DFT results

Compound	Symmetry	Case	Method	Remark	Result
CaNiIn₄	No. 63	-	r2SCAN meta-GGA	not checked against measurements	product ρλ of resistivity and mean free path (constant mean free path, along a) 12.3 ×10⁻¹⁶ Ω m²; product ρλ of resistivity and mean free path (constant mean free path, along b) 21.8 ×10⁻¹⁶ Ω m²; product ρλ of resistivity and mean free path (constant mean free path, along c) 16.9 ×10⁻¹⁶ Ω m²; product ρλ of resistivity and mean free path (constant mean free path, averaged over directions) 16.1 ×10⁻¹⁶ Ω m²
Ti2Ni-type Mg₂Pd	-	r2SCAN structure	r²SCAN+SOC	-	product ρλ of resistivity and mean free path (constant mean free path) 16.8 ×10⁻¹⁶ Ω m²
Ta2NiSe7	C2/m	r2SCAN structure, axes b < a < c	r2SCAN meta-GGA	without dispersion, so weakly bound layers or chains may lie too far apart	product ρλ of resistivity and mean free path (constant mean free path, from the conductivity's mean over directions) 138 ×10⁻¹⁶ Ω m²
Ni₂AuSn₄	No. 166	-	r2SCAN meta-GGA	not checked against measurements	product ρλ of resistivity and mean free path (constant mean free path, along a) 10.5 ×10⁻¹⁶ Ω m²; product ρλ of resistivity and mean free path (constant mean free path, along c) 24.1 ×10⁻¹⁶ Ω m²; product ρλ of resistivity and mean free path (constant mean free path, averaged over directions) 13.0 ×10⁻¹⁶ Ω m²
Pt3Ge2	Cmcm	-	DFT (PBEsol)	not checked against measurements; the lattice has imaginary phonons at 295 K in one or more functionals	product ρλ of resistivity and mean free path (constant mean free path, along a) 9.00 ×10⁻¹⁶ Ω m²; product ρλ of resistivity and mean free path (constant mean free path, along b) 16.8 ×10⁻¹⁶ Ω m²; product ρλ of resistivity and mean free path (constant mean free path, along c) 16.5 ×10⁻¹⁶ Ω m²; product ρλ of resistivity and mean free path (constant mean free path, averaged over directions) 13.0 ×10⁻¹⁶ Ω m²